DFT results

PET-OMat-S (machine-learned potential) predicts that a W$_{Se}^{0}$ center (site 1 of 4) in MoSe$_8$TaW$_2$ (No. 25) (24-atom cell, μ$_i$ = μ$_i$(pure element)) (remark: doubtful: it includes the strain energy of another functional's geometry) has an E$_{form}$ of 4.75 eV.
PBE+D3(BJ) predicts that a V$_{Te}^{0}$ center (site 2 of 2) in Ga$_3$InS$_2$Te$_2$ (No. 156) (32-atom cell, μ$_i$ = μ$_i$(pure element)) (remark: doubtful) has an E$_{form}$ of 2.18 eV.
rev-vdW-DF2 gives a Ge$_{Te}^{0}$ center (next to 6 Ge) in Ge$_2$SbScTe$_5$ (No. 156) (36-atom cell, μ$_i$ = μ$_i$(pure element)) (remark: doubtful) an E$_{form}$ of 1.62 eV.
PBE gives a V$_{Sn}^{0}$ center (next to 4 Sn) in SiSn (No. 156) (supercell of 24 atoms, under silicon-rich conditions) (remark: doubtful: it includes the strain energy of another functional's geometry) an E$_{form}$ of 0.00 eV.
RPBE gives a V$_{Si}^{0}$ center (site 1 of 4) in GeN$_4$Si$_2$ (No. 6) (28-atom cell, μ$_i$ = μ$_i$(pure element)) (remark: doubtful: it includes the strain energy of another functional's geometry) an E$_{form}$ of 10.52 eV.
PBE gives a V$_{O}^{0}$ center (site 2 of 4) in scandium niobate (No. 26) (24-atom cell, μ$_i$ = μ$_i$(pure element)) an E$_{form}$ of 5.14 eV.
SevenNet-0 (machine-learned potential) predicts that a neutral Al-on-Ga antisite (site 3 of 3) in Ga3AlO6 (R3) (40-atom cell, from the pure elements) has an E$_{form}$ of -2.89 eV.
RPBE gives a neutral H interstitial in M'-YTaO4 (P2/c) (24-atom cell, from the pure elements) (remark: doubtful: it includes the strain energy of another functional's geometry) an E$_{form}$ of 2.43 eV.